DFT results

| crystal | symmetry | case | theory | remark | surface energy σ [J m⁻²] |
|---|---|---|---|---|---|
| FeCo4Al3 | P4/mmm | (110) surface, 6.0 Å film | PBEsol | - | 2.47 |
| InAl3BAs5 | R3m | (11-20) surface, 7.9 Å film | HISS | doubtful: it includes the strain energy of another functional's geometry | 0.60 |
| Y6Zn5Al(010) surface | Cmmm | thickness t = 7.5 Å | r²SCAN | - | 1.14 |
| BaPtAuBiSb(010) surface | P2_1/m | thickness t = 9.6 Å | HSE06 | doubtful: it includes the strain energy of another functional's geometry | 0.57 |
| Ba2LaAg6(10-10) surface | P6/mmm | thickness t = 14.4 Å | PBEsol | - | 0.75 |
| La2PtAs(110) surface | Cmcm | thickness t = 8.1 Å | r²SCAN | - | 1.09 |
| SrCu | R-3m | (11-20) surface, 8.5 Å film | optB88-vdW | doubtful: it includes the strain energy of another functional's geometry | 0.67 |
| Cu2CdSiS3Se(010) surface | Cm | thickness t = 15.5 Å | HISS | doubtful: it includes the strain energy of another functional's geometry | 0.55 |